Computed values

a-In–Ga–Zn–O with cation ratio In:Ga:Zn = 1:1:4, Zn atom (bonded to 5 O; 3.16 Å from the defect) at interstitial H (charge -1; as H on metal; nearest metals In at 1.8 Å, In at 2.0 Å, Zn at 3.0 Å, Zn at 3.0 Å and Zn at 3.2 Å) by LAK on r2SCAN geometries (remark: such values missed their lab check; a learned potential made the glass; usually not the lowest form at this charge; includes a lasting rearrangement of the glass) -> ⁶⁷Zn quadrupolar coupling constant C_Q -13.4 MHz
the gas-phase ligand exchange In(CH3)3 + SiH2Cl2 → In(CH3)2Cl + SiH2ClCH3 by CCSD(T)//ωB97X-D3(BJ) (remark: not checked against measurements; its basis overbinds saddles with such heavy atoms, so the barrier is probably too low) -> enthalpy of the singlet transition state relative to the separated reactants at 298 K 69.9 kJ mol⁻¹
gaseous IrH2(SiH3)(CO)3 by ωB97X-D3(BJ) -> net dipole moment 2.31 D
tetragonal Al₃Ta (tantalum trialuminide) (space group I4/mmm), D0_22-ordered, no deviation from stoichiometry by RPBE + transition-state theory with r2SCAN vibrations (remark: the same calculation in r2SCAN missed its lab check on diffusion in compounds; a lower path may exist) -> local Arrhenius slope −kB ∂ln D/∂(1/T) at 300 °C for net-transport, non-tracer D of Ta within the basal plane 3.60 eV, log10 D of Ta (D in cm²/s, net transport, not tracer) at 100 °C, perpendicular to the c axis -49.3, log10 D of Ta (D in cm²/s, net transport, not tracer) at 300 °C, perpendicular to the c axis -32.3, log10 D of Ta (D in cm²/s, net transport, not tracer) at 400 °C, perpendicular to the c axis -27.6
a-In–Ga–Zn–O with cation ratio In:Ga:Zn = 1:1:2, Zn atom (bonded to 4 O at 1.95 to 2.00 Å), non-defective cell, melt-quench realization 6 by HSE06 on r2SCAN geometries (remark: such values missed their lab check; a learned potential made the glass) -> ⁶⁷Zn quadrupolar coupling constant C_Q -6.1 MHz
the gas-phase dissociative electron attachment e⁻ + Ta(NEt)Br3 → TaBr3 + NEt⁻ by r2SCAN-D4//ωB97X-D3(BJ) (remark: not checked against measurements; a ground state's spin is unsure) -> thermochemical reaction threshold ΔE(0 K) 5.88 eV
bare amorphous HfO2, etch step CH3Cl(g) → CH3 (on 1 O) + Cl (on 1 Hf) (CH3Cl breaking its C-Cl bond), 1.19 nm² cell by RPBE//r2SCAN+rVV10 (remark: not checked against measurements; one patch of a glass that a learned potential made) -> energy of adsorption before the reaction step (negative if bound) -0.31 eV, ΔE from the separated reactants to the product -0.63 eV
surface reaction Mo(C₆H₆)(CO)_ads → Mo(C₆H₆)_ads + CO_ads over Mo(110) by harmonic transition-state theory on optB88-vdW//rev-vdW-DF2 (remark: the same calculation in rev-vdW-DF2 missed its lab check on barriers; close to its periodic image, so may depend on the cell's size; an earlier saddle may be higher) -> log10 of the forward rate constant in s⁻¹ at 200 °C 6.9, log10 of the forward rate constant in s⁻¹ at 300 °C 8.1, log10 of the forward rate constant in s⁻¹ at 400 °C 8.9
gas-phase reaction AlMe2(NMe2) → AlHMe2 + MeN=CH2 by r2SCAN-D4//PBE0-D3(BJ) (remark: not checked against measurements) -> reaction enthalpy change, ΔH_rxn (298 K) 194.1 kJ mol⁻¹
orthorhombic Ga3 Pt5 (space group Cmmm), at the r2SCAN equilibrium geometry, lattice constants ordered c < a < b by GGA-PBEsol (remark: the lattice has imaginary phonons at 295 K in one or more functionals) -> areal ballistic conductance for transport normal to the (001) plane 0.545 ×10¹⁵ S/m², areal ballistic conductance for transport normal to the (100) plane 0.654 ×10¹⁵ S/m², areal ballistic conductance for transport normal to the (010) plane 0.310 ×10¹⁵ S/m², areal ballistic conductance for transport normal to the (110) plane 0.525 ×10¹⁵ S/m², areal ballistic conductance for transport normal to the (101) plane 0.555 ×10¹⁵ S/m², areal ballistic conductance for transport normal to the (011) plane 0.513 ×10¹⁵ S/m²
S substituting for Si at the coincidence interface of B20 CoSi(001) with Ru(0001), one impurity atom per 0.96 nm², near-coincidence match of 5:15 surface cells, in-plane rotation 11.6°, misfit accommodated by straining the ruthenium 2.5% and -1.4% by RPBE (remark: not checked against measurements; an idealized interface, with no sites tried inside the Ru; the interface was relaxed in a higher electronic state) -> segregation energy at the most stable site, relative to a substitutional site in bulk CoSi (negative = favorable segregation) -1.06 eV
TiN (space group Fm-3m), Fe on N's site, rich limits set by the pure elements or spontaneous vacancies, ignoring other compounds by PBEsol on r2SCAN geometries (remark: not checked against measurements) -> defect formation energy of dissolved Fe, Ti-rich chemical potentials, bulk Fe reference 3.83 eV, defect formation energy of dissolved Fe, N-rich chemical potentials, bulk Fe reference 6.36 eV
mixed H/Br-terminated Si(110), made from the one-H-per-top-Si-atom surface by replacing 4.8 H per nm² with Br, 1.25 nm² surface cell by HSE06//r2SCAN+rVV10 (remark: r2SCAN+rVV10 missed its lab check on level shifts) -> ΔE_vac vs. the unmodified surface (referenced to the potential deep in the slab) 0.77 eV
adsorbed SiH₃N(CH₃)₂ on Si-terminated TaSi₂(101̄2) by r2SCAN+rVV10//rev-vdW-DF2 (remark: the same calculation in rev-vdW-DF2 missed its lab check; some starts fell apart, so it may be short-lived) -> adsorption energy E_ads (negative = bound) -1.82 eV, ΔEf [CH₄(g)/NH₃(g)/SiH₄(g)/H₂(g) reference] 0.03 eV
hydroxylated (111) surface of bixbyite In₂O₃ with 3.4 bridging OH groups per nm², following adsorption of 1.1 HF per nm², 1.78 nm² surface cell by HSE06//r2SCAN+rVV10 (remark: a rebuilt layer, which a real surface needn't reach) -> highest occupied state of the slab's upper half relative to the vacuum level -7.01 eV, lowest unoccupied state in the upper half of the slab, referenced to the vacuum level -4.28 eV
the gas-phase ion-pair formation e⁻ + Ru(PhEt)(cod) → Ru(cod)⁻ + PhEt⁺ + e⁻, PhEt: ethylbenzene, cod: 1,5-cyclooctadiene by r2SCAN-D4//ωB97X-D3(BJ) (remark: not checked against measurements) -> thermochemical reaction threshold ΔE(0 K) 10.80 eV
gas-phase reaction SnCl3(NMe2) → SnCl2(NMe2) + Cl by PBE0-D3(BJ) -> reaction enthalpy for bond cleavage at 298 K 316.9 kJ mol⁻¹, molar reaction entropy Δ_rS_m at 298 K and 1 bar 156 J/(mol K)
first transition state in the aqueous cleavage of the Si-O bond of Si(CH3)2(OH)-OSiH3 (a cluster model of a low-k organosilicate) by water (helped by H3PO4), 3 further explicit waters, etchant at 1 mol/L, associative path; at this point: Si-O forms and 2 H transfers by ωB97M-V/SMD//B3LYP-D4 -> Wiberg bond index (WBI) for the Si-O bond to the departing group 0.43, IAO charge on the central Si atom 1.64 e, leaving-oxygen IAO charge -0.89 e, Wiberg bond order (WBO) of the forming silicon–oxygen bond 0.32
non-crystalline Ga₂O₃, O atom (of a hydroxyl; neighbours Ga at 1.85 Å (which has 4 O), Ga at 2.10 Å (5 O); H at 0.978 Å; 0.98 Å from the defect) at interstitial H (charge -1; as a hydroxyl; nearest metals Ga at 2.4 Å, Ga at 2.6 Å, Ga at 2.7 Å, Ga at 2.8 Å and Ga at 2.9 Å) by r²SCAN (remark: such values missed their lab check; a learned potential made the glass; metals trap two of the electrons, and in HSE06 such forms are almost never as stable as charge +1; includes a lasting rearrangement of the glass; the sign means little, as η is near 1) -> ¹⁷O quadrupole coupling C_Q (eQV_zz/h) -5.45 MHz, EFG tensor asymmetry 0.92
vacant oxygen site near the boundary between amorphous Al₂O₃ and the (2̄01) face of β-phase Ga₂O₃, 1.1 Å into the β-Ga2O3 from interface 1, total charge +2, reaction: H in the O vacancy + H on a nearby anion → the vacancy + H2 by HISS + transition-state theory with a kT/h prefactor (remark: one path at one site in one model; not checked against measurements) -> log10 of the reverse-reaction rate per second with zero-point vibrational energy correction, 125 °C 9.7, log10 of the reverse-reaction rate per second with zero-point vibrational energy correction, 400 °C 11.2
amorphous Al₂O₃ surface with an OH density of 7.2 nm⁻², dicarbonyl(methylcyclopentadienyl)(nitrosyl)molybdenum adsorbed on a full inhibitor layer of acetylacetone (enol) (bound by Hacac + OH* → C5H7O2* + H2O; 3.6 per nm²), less one molecule per cell,, supercell area 1.11 nm², p_gas = 10 Pa by transition-state theory on r2SCAN+rVV10 (remark: not checked against measurements; one patch of a glass that a learned potential made; the slab has a lower form; with estimated vibrations) -> log10 of the equilibrium fractional coverage of the molecular (non-dissociated) precursor state at 250 °C, ignoring its reactions -8.4
solid Ti(C16H22N2Si)(NMe2)2 (C16H22N2Si has SMILES Cc1c(C)c(C)[c-]([Si](C)(C)[N-]c2ccccn2)c1C), molecular solid, P21/c, 4 f.u. per primitive cell by r2SCAN-D4//rev-vdW-DF2 (remark: the same calculation in rev-vdW-DF2 missed its lab check on differences between like compounds) -> electronic energy change on sublimation (no vibrational terms) 127.6 kJ mol⁻¹, Δ_subH at 298 K (approximated by static Δ_subE − 2RT) 122.6 kJ mol⁻¹, D4 dispersion contribution to the static sublimation energy 86.6 kJ mol⁻¹
step TiI₂* + H* → TiI* + HI* on the Al-terminated γ-TiAl(110) surface by harmonic transition-state theory on optB88-vdW//rev-vdW-DF2 (remark: the same calculation in rev-vdW-DF2 missed its lab check on barriers; only an estimate, as no saddle converged) -> log10 of the forward rate constant in s⁻¹ at 200 °C, per site at unit coverages -11.0, log10 of the forward rate constant in s⁻¹ at 300 °C, per site at unit coverages -6.5, log10 of the forward rate constant in s⁻¹ at 400 °C, per site at unit coverages -3.4, log10 of the reverse rate constant in s⁻¹ at 300 °C, per site at unit coverages 13.1
TiAl3-type HfGa₃ by PBEsol + Boltzmann transport (remark: the same calculation in r2SCAN missed its lab check) -> electron-phonon resistivity at 373 K along [100] 13.9 μΩ cm, c-axis phonon-limited resistivity at 373 K 15.3 μΩ cm, phonon-limited electrical resistivity at 373 K, averaged over directions 14.4 μΩ cm
amorphous Ga-Zn oxide (Ga:Zn = 1:1), Zn atom (neighbours O at 1.92, 1.98, 2.05 and 2.17 Å; nearest metal Ga at 2.82 Å; 2.34 Å from the defect) at an O vacancy holding one H (charge 0; as H on metal; the missing O was bonded to 1 Ga and 2 Zn; nearest metals Ga at 1.6 Å, Zn at 1.7 Å, Zn at 2.3 Å, Ga at 3.2 Å and Ga at 3.4 Å) by HSE06 on r2SCAN geometries (remark: a learned potential made the glass; this form is never the stable one in HSE06) -> s-orbital spin population in the atom's PAW sphere -0.001 electrons, p contribution to the atom's net spin in its projector augmented-wave (PAW) sphere 0.001 electrons, d spin density integrated over the atom's PAW sphere 0.003 electrons
gas-phase reaction Ti(OiPr)4 → Ti(OiPr)3 + OiPr by a collision-limit estimate on r2SCAN-D4//PBE0-D3(BJ) (remark: not checked against measurements) -> log10 k∞ (s⁻¹), upper bound, 200 °C -23.0, log10 k∞ (s⁻¹), upper bound, 300 °C -15.0, log10 k∞ (s⁻¹), upper bound, 400 °C -9.5
a-InGaZnO₄ model prepared by cooling at 270 K/ps, O atom (neighbours Ga at 1.82 Å (which has 4 O), In at 2.02 Å (5 O), Zn at 2.05 Å (4 O); 2.55 Å from the defect) at interstitial H (charge -1; as H on metal; nearest metals Zn at 1.7 Å, In at 2.0 Å, Zn at 2.1 Å, Ga at 2.7 Å and Ga at 3.4 Å) by r2SCAN ΔSCF (remark: not checked against measurements; a learned potential made the glass; usually not the lowest form at this charge; without the cell's charged background, about 0.2 eV higher per unit of positive charge) -> ΔBE(O 1s) relative to the O mean in the defect-free film -0.08 eV
wurtzite BeO, 180° domain wall, (101̄0) wall plane, zigzag polarity-inversion boundary (IDB*), -2% strain along both axes perpendicular to the polar axis by r2SCAN+rVV10 -> lav(Be), domain interior 1.624 Å, mean bond distance around Be atoms at the domain wall 1.616 Å, mean bond length lav of Be at the top of the barrier to domain-wall motion 1.607 Å
gas-phase dissociative electron attachment e⁻ + ZrCp(OH) → Zr(OH) + Cp⁻ by r2SCAN-D4//ωB97X-D3(BJ) (remark: not checked against measurements) -> thermochemical reaction threshold ΔE(0 K) 2.94 eV
one Rh atom on free-standing pristine monolayer 1H-WS2, where it lands by r2SCAN+rVV10 (remark: this method missed its lab check) -> atom-to-midplane distance of the sheet 2.73 Å
amorphous SiO₂ (low density), reaction Si-O + HF → Si-F + H-O of one molecule with one Si-O bond, one bond chosen for product stability, 1.63 Å long, coordination 4 O at the attacked Si and 2 Si at the leaving O, angle at that O 160° by r2SCAN+rVV10 (remark: this method missed its lab check on reaction energies; the glass is a bond-switching model) -> energy of the product minus that of the free molecule plus the empty glass -0.91 eV
bare RuAl (110) substrate, O atom (bonded to C and Si, and to Ru of the surface) of intact adsorbed Si(OEt)4, θ = 1.00 nm⁻² by PBEsol ΔSCF on r2SCAN+rVV10 geometries (remark: not checked against measurements; at best metastable, as a reacted form is lower) -> core-level O 1s binding-energy shift (relative to O bonded to C and Si in gaseous Si(OEt)4, after adding the adsorbate-free surface's work function) -0.80 eV